Computed values

| Crystal | Case | Functional | Remark | Site-averaged In 3d CLS (7 In sites, site BE minus mean In BE in the defect-free film) [eV] | In 3d XPS binding-energy shift from the element's average in the defect-free film (lowest of 7 sites occupied by In) [eV] | Highest In 3d core-level shift among 7 In sites, relative to the mean In 3d binding energy of the defect-free film [eV] | In 3d binding energy shift scatter (1σ, 7 sites where the selected atom is In) [eV] | In 3d XPS binding energy shift from the indium average of the defect-free film, mean of the 3 sites coordinated to 4 O and 1 H [eV] | In 3d XPS binding energy shift from the indium average of the defect-free film, mean of the 4 sites coordinated to 5 O and 1 H [eV] |
|---|---|---|---|---|---|---|---|---|---|
| amorphous In-Ga oxide (In:Ga = 2:1) | nearest metal to an H on metal at an O vacancy holding two H (charge 0) | HSE06 ΔSCF on r²SCAN geometries | not checked against measurements; a learned potential made the glass; some sites aren't minima in HSE06; some sites include a lasting rearrangement of the glass | 0.03 | -0.22 | 0.43 | 0.24 | -0.13 | 0.15 |